r²SCAN gives the (0 0 1) facet of GdBi2O4Cl (P4/mmm) (outermost layer half a plane of Cl, subsurface Bi) a mean in-plane tensile surface stress of 0.1 N/m.

r²SCAN predicts that the (1 1 0) facet of SbP2O6 (Cmcm) (outermost layer SbO, subsurface O) has a mean in-plane tensile surface stress of 1.6 N/m.

r²SCAN predicts that the (0 0 1) facet of ScGa2 (Imma) (outermost layer Sc, subsurface 2 Ga) has a mean in-plane tensile surface stress of 0.9 N/m.

r²SCAN gives the (110) surface of Pt3Al (Pm-3m) (ending in half a plane of Pt over PtAl) a mean in-plane tensile surface stress of 2.1 N/m.

r²SCAN gives the (110) surface of Nb2Pt3 (Immm) (ending in Nb2Pt3 over Nb2Pt3) a mean in-plane tensile surface stress of 3.0 N/m.

r2SCAN+rVV10 predicts that the (001) surface of MgCdTe2 (P-4m2) (ending in half a plane of Cd over Te) has a mean in-plane tensile surface stress of 0.0 N/m.

r²SCAN predicts that the (0 0 1) facet of ditantalum silicide (Pnma) (outermost layer Ta, subsurface Si) has a mean in-plane tensile surface stress of 0.7 N/m.

r²SCAN predicts that the (10-11) facet of hexagonal iron monogermanide (P6/mmm) (outermost layer half a plane of Fe, subsurface Ge) has a mean in-plane tensile surface stress of 1.2 N/m.